According to G0W0@ωB97X-D3(BJ)//ωB97X-D3(BJ), gaseous AsOF2 (name: difluorooxoarsenic) (remark: not checked against measurements) has a BE of occupied level 13 (levels counted from the highest, degeneracies grouped) of 30.2 eV, a BE of occupied level 14 (levels counted from the highest, degeneracies grouped) of 31.5 eV, a BE of occupied level 15 (levels counted from the highest, degeneracies grouped) of 37.6 eV and a BE of occupied level 16 (levels counted from the highest, degeneracies grouped) of 38.3 eV.

At the G0W0@ωB97X-D3(BJ)//ωB97X-D3(BJ) level, gaseous As(NEtMe)2(OH) (name: bis(ethylmethylamino)(hydroxy)arsine) shows a BE of occupied level 13 (levels counted from the highest, degeneracies grouped) of 15.9 eV, a BE of occupied level 14 (levels counted from the highest, degeneracies grouped) of 16.3 eV, a BE of occupied level 15 (levels counted from the highest, degeneracies grouped) of 16.7 eV, a BE of occupied level 16 (levels counted from the highest, degeneracies grouped) of 18.4 eV and a BE of occupied level 17 (levels counted from the highest, degeneracies grouped) of 19.4 eV.

According to G0W0@ωB97X-D3(BJ)//ωB97X-D3(BJ), gaseous VPhCl3 (name: trichloro(phenyl)vanadium) (remark: not checked against measurements) has a BE of occupied level 13 (levels counted from the highest, degeneracies grouped) of 13.5 eV, a BE of occupied level 14 (levels counted from the highest, degeneracies grouped) of 13.5 eV, a BE of occupied level 15 (levels counted from the highest, degeneracies grouped) of 14.1 eV, a BE of occupied level 16 (levels counted from the highest, degeneracies grouped) of 15.0 eV, a BE of occupied level 17 (levels counted from the highest, degeneracies grouped) of 15.6 eV and a BE of occupied level 18 (levels counted from the highest, degeneracies grouped) of 15.8 eV.

At the G0W0@ωB97X-D3(BJ)//ωB97X-D3(BJ) level, gaseous Zr(OEt)2 (name: diethoxozirconium) (remark: not checked against measurements; a ground state's spin is unsure; spin-contaminated) shows a BE of occupied level 13 (levels counted from the highest, degeneracies grouped) of 29.9 eV, a BE of occupied level 14 (levels counted from the highest, degeneracies grouped) of 36.7 eV and a BE of occupied level 15 (levels counted from the highest, degeneracies grouped) of 37.1 eV.

According to G0W0@ωB97X-D3(BJ)//ωB97X-D3(BJ), gaseous MoSF (name: fluorosulfidomolybdenum) (remark: not checked against measurements) has a BE of occupied level 13 (levels counted from the highest, degeneracies grouped) of 35.3 eV.

At the G0W0@ωB97X-D3(BJ)//ωB97X-D3(BJ) level, gaseous CuF(vtms) (name: fluoro(vinyltrimethylsilane)copper) (remark: not checked against measurements) shows a BE of occupied level 13 (levels counted from the highest, degeneracies grouped) of 14.0 eV, a BE of occupied level 14 (levels counted from the highest, degeneracies grouped) of 14.3 eV, a BE of occupied level 15 (levels counted from the highest, degeneracies grouped) of 14.8 eV, a BE of occupied level 16 (levels counted from the highest, degeneracies grouped) of 15.3 eV, a BE of occupied level 17 (levels counted from the highest, degeneracies grouped) of 16.1 eV and a BE of occupied level 18 (levels counted from the highest, degeneracies grouped) of 17.1 eV.

At the G0W0@ωB97X-D3(BJ)//ωB97X-D3(BJ) level, gaseous Mn(SiH3)(CO)5 (name: pentacarbonyl(silyl)manganese) (remark: not checked against measurements) shows a BE of occupied level 13 (levels counted from the highest, degeneracies grouped) of 19.2 eV, a BE of occupied level 14 (levels counted from the highest, degeneracies grouped) of 20.2 eV and a BE of occupied level 15 (levels counted from the highest, degeneracies grouped) of 35.1 eV.

At the G0W0@ωB97X-D3(BJ)//ωB97X-D3(BJ) level, gaseous CrO2(OH) (name: hydroxodioxochromium) (remark: not checked against measurements) shows a BE of occupied level 13 (levels counted from the highest, degeneracies grouped) of 29.3 eV and a BE of occupied level 14 (levels counted from the highest, degeneracies grouped) of 31.6 eV.

At the G0W0@ωB97X-D3(BJ)//ωB97X-D3(BJ) level, gaseous GaClI (name: chloroiodogallium) (remark: not checked against measurements) shows a BE of occupied level 13 (levels counted from the highest, degeneracies grouped) of 27.6 eV.

According to G0W0@ωB97X-D3(BJ)//ωB97X-D3(BJ), gaseous Rh(EtCp)2 (name: bis(ethylcyclopentadienyl)rhodium) (remark: not checked against measurements) has a BE of occupied level 13 (levels counted from the highest, degeneracies grouped) of 12.4 eV, a BE of occupied level 14 (levels counted from the highest, degeneracies grouped) of 13.0 eV, a BE of occupied level 15 (levels counted from the highest, degeneracies grouped) of 13.0 eV, a BE of occupied level 16 (levels counted from the highest, degeneracies grouped) of 13.5 eV, a BE of occupied level 17 (levels counted from the highest, degeneracies grouped) of 13.6 eV and a BE of occupied level 18 (levels counted from the highest, degeneracies grouped) of 13.8 eV.

According to G0W0@ωB97X-D3(BJ)//ωB97X-D3(BJ), gaseous BCl2(OH2) (name: aquadichloroboron) (remark: not checked against measurements) has a BE of occupied level 13 (levels counted from the highest, degeneracies grouped) of 25.6 eV and a BE of occupied level 14 (levels counted from the highest, degeneracies grouped) of 35.7 eV.

At the G0W0@ωB97X-D3(BJ)//ωB97X-D3(BJ) level, gaseous GeMeBr2 (name: dibromo(methyl)germanium) (remark: not checked against measurements) shows a BE of occupied level 13 (levels counted from the highest, degeneracies grouped) of 23.9 eV and a BE of occupied level 14 (levels counted from the highest, degeneracies grouped) of 24.4 eV.

According to G0W0@ωB97X-D3(BJ)//ωB97X-D3(BJ), gaseous FeCpEt(CO)2 (name: dicarbonyl(cyclopentadienyl)(ethyl)iron) (remark: not checked against measurements) has a BE of occupied level 13 (levels counted from the highest, degeneracies grouped) of 14.6 eV, a BE of occupied level 14 (levels counted from the highest, degeneracies grouped) of 14.7 eV, a BE of occupied level 15 (levels counted from the highest, degeneracies grouped) of 15.4 eV, a BE of occupied level 16 (levels counted from the highest, degeneracies grouped) of 15.7 eV, a BE of occupied level 17 (levels counted from the highest, degeneracies grouped) of 18.0 eV and a BE of occupied level 18 (levels counted from the highest, degeneracies grouped) of 18.4 eV.

At the G0W0@ωB97X-D3(BJ)//ωB97X-D3(BJ) level, gaseous Hf(OMe)4(PH3) (name: tetramethoxo(phosphine)hafnium) (remark: not checked against measurements) shows a BE of occupied level 13 (levels counted from the highest, degeneracies grouped) of 15.4 eV, a BE of occupied level 14 (levels counted from the highest, degeneracies grouped) of 21.4 eV, a BE of occupied level 15 (levels counted from the highest, degeneracies grouped) of 21.5 eV and a BE of occupied level 16 (levels counted from the highest, degeneracies grouped) of 29.6 eV.

At the G0W0@ωB97X-D3(BJ)//ωB97X-D3(BJ) level, gaseous Ir(OMe)3 (name: trimethoxoiridium) (remark: not checked against measurements) shows a BE of occupied level 13 (levels counted from the highest, degeneracies grouped) of 30.7 eV.

According to G0W0@ωB97X-D3(BJ)//ωB97X-D3(BJ), gaseous AlH(OtBu) (name: (tert-butoxo)hydridoaluminium) (remark: not checked against measurements) has a BE of occupied level 13 (levels counted from the highest, degeneracies grouped) of 18.7 eV, a BE of occupied level 14 (levels counted from the highest, degeneracies grouped) of 22.5 eV, a BE of occupied level 15 (levels counted from the highest, degeneracies grouped) of 24.9 eV and a BE of occupied level 16 (levels counted from the highest, degeneracies grouped) of 30.3 eV.

At the G0W0@ωB97X-D3(BJ)//ωB97X-D3(BJ) level, gaseous Ta(tBu)F4 (name: (tert-butyl)tetrafluorotantalum) (remark: not checked against measurements) shows a BE of occupied level 13 (levels counted from the highest, degeneracies grouped) of 16.3 eV, a BE of occupied level 14 (levels counted from the highest, degeneracies grouped) of 16.3 eV, a BE of occupied level 15 (levels counted from the highest, degeneracies grouped) of 16.8 eV, a BE of occupied level 16 (levels counted from the highest, degeneracies grouped) of 17.1 eV, a BE of occupied level 17 (levels counted from the highest, degeneracies grouped) of 18.7 eV and a BE of occupied level 18 (levels counted from the highest, degeneracies grouped) of 23.0 eV.

At the G0W0@ωB97X-D3(BJ)//ωB97X-D3(BJ) level, gaseous GaMe(NCO) (name: (isocyanato)(methyl)gallium) (remark: not checked against measurements) shows a BE of occupied level 13 (levels counted from the highest, degeneracies grouped) of 33.3 eV.

At the G0W0@ωB97X-D3(BJ)//ωB97X-D3(BJ) level, gaseous Ru(CO)(PF3) (name: carbonyl(trifluorophosphine)ruthenium) (remark: not checked against measurements; a ground state's spin is unsure) shows a BE of occupied level 13 (levels counted from the highest, degeneracies grouped) of 33.9 eV, a BE of occupied level 14 (levels counted from the highest, degeneracies grouped) of 37.8 eV and a BE of occupied level 15 (levels counted from the highest, degeneracies grouped) of 39.3 eV.

At the G0W0@ωB97X-D3(BJ)//ωB97X-D3(BJ) level, gaseous SF4Br (name: bromotetrafluorosulfur) (remark: not checked against measurements; a species has a lower, rearranged form) shows a BE of occupied level 13 (levels counted from the highest, degeneracies grouped) of 19.4 eV, a BE of occupied level 14 (levels counted from the highest, degeneracies grouped) of 20.3 eV, a BE of occupied level 15 (levels counted from the highest, degeneracies grouped) of 20.7 eV, a BE of occupied level 16 (levels counted from the highest, degeneracies grouped) of 24.2 eV, a BE of occupied level 17 (levels counted from the highest, degeneracies grouped) of 24.8 eV and a BE of occupied level 18 (levels counted from the highest, degeneracies grouped) of 27.1 eV.

According to G0W0@ωB97X-D3(BJ)//ωB97X-D3(BJ), gaseous InCl(OMe) (name: chloro(methoxo)indium) (remark: not checked against measurements) has a BE of occupied level 13 (levels counted from the highest, degeneracies grouped) of 25.3 eV, a BE of occupied level 14 (levels counted from the highest, degeneracies grouped) of 25.4 eV and a BE of occupied level 15 (levels counted from the highest, degeneracies grouped) of 30.2 eV.

According to G0W0@ωB97X-D3(BJ)//ωB97X-D3(BJ), gaseous BPhCl2 (name: dichloro(phenyl)borane) has a BE of occupied level 13 (levels counted from the highest, degeneracies grouped) of 20.0 eV.

According to G0W0@ωB97X-D3(BJ)//ωB97X-D3(BJ), gaseous AlMe(iPr) (name: isopropyl(methyl)aluminium) (remark: not checked against measurements) has a BE of occupied level 13 (levels counted from the highest, degeneracies grouped) of 22.0 eV and a BE of occupied level 14 (levels counted from the highest, degeneracies grouped) of 24.4 eV.

According to G0W0@ωB97X-D3(BJ)//ωB97X-D3(BJ), gaseous Cu(NEt2) (name: (diethylamido)copper) (remark: not checked against measurements) has a BE of occupied level 13 (levels counted from the highest, degeneracies grouped) of 15.5 eV, a BE of occupied level 14 (levels counted from the highest, degeneracies grouped) of 18.5 eV, a BE of occupied level 15 (levels counted from the highest, degeneracies grouped) of 19.6 eV, a BE of occupied level 16 (levels counted from the highest, degeneracies grouped) of 22.3 eV, a BE of occupied level 17 (levels counted from the highest, degeneracies grouped) of 23.9 eV and a BE of occupied level 18 (levels counted from the highest, degeneracies grouped) of 26.5 eV.